{"compound": "Zn2CdMgO4", "space_group": "I-4m2, No. 119", "system": "(100) face, slab thickness = 4.4 Å", "method": "HSEsol", "remark": "doubtful: it includes the strain energy of another functional's geometry", "specific surface energy [J m-2]": 0.74}
{"compound": "Al3Ga2P5", "space_group": "C2, No. 5", "system": "(100) face, slab thickness = 12.9 Å", "method": "DFT-PBEsol", "specific surface energy [J m-2]": 1.54}
{"compound": "BiPbO2F", "space_group": "P2_1/m, No. 11", "system": "(001) face, slab thickness = 14.4 Å", "method": "DFT (LDA)", "remark": "doubtful: it includes the strain energy of another functional's geometry", "specific surface energy [J m-2]": 0.59}
{"compound": "LiScPdSn", "space_group": "F-43m", "system": "(110) surface, 6.8 Å film", "method": "DFT (LDA)", "remark": "doubtful: it includes the strain energy of another functional's geometry", "specific surface energy [J m-2]": 1.52}
{"compound": "NiZrGe", "space_group": "P4/nmm, No. 129", "system": "(100) face, slab thickness = 13.3 Å", "method": "rev-vdW-DF2", "remark": "doubtful: it includes the strain energy of another functional's geometry", "specific surface energy [J m-2]": 2.28}
{"compound": "MgHfZrPd", "space_group": "P4mm", "system": "(110) surface, 13.8 Å film", "method": "HISS", "remark": "doubtful: it includes the strain energy of another functional's geometry", "specific surface energy [J m-2]": 1.72}
{"compound": "Sn2IrLa6", "space_group": "P-62m, No. 189", "system": "(10-10) face, slab thickness = 22.0 Å", "method": "HISS", "remark": "doubtful: it includes the strain energy of another functional's geometry", "specific surface energy [J m-2]": 0.74}
{"compound": "Ca2AuGa", "space_group": "Fm-3m", "system": "(110) surface, 10.2 Å film", "method": "MACE-MPA-0 (machine-learned potential)", "specific surface energy [J m-2]": 0.53}
{"compound": "AgAuMg2", "space_group": "Fm-3m, No. 225", "system": "(110) face, slab thickness = 13.9 Å", "method": "TM", "remark": "doubtful: it includes the strain energy of another functional's geometry", "specific surface energy [J m-2]": 1.13}
{"compound": "Al2V5", "space_group": "C2/m, No. 12", "system": "(100) face, slab thickness = 13.7 Å", "method": "DFT-PBEsol", "specific surface energy [J m-2]": 2.59}
{"compound": "AlAg2Y", "space_group": "Fm-3m, No. 225", "system": "(110) face, slab thickness = 7.1 Å", "method": "SevenNet-l3i5 (machine-learned potential)", "specific surface energy [J m-2]": 0.96}
{"compound": "In4GaAsSb4", "space_group": "I-4m2", "system": "(100) surface, 6.7 Å film", "method": "BEEF-vdW", "remark": "doubtful: it includes the strain energy of another functional's geometry", "specific surface energy [J m-2]": 0.43}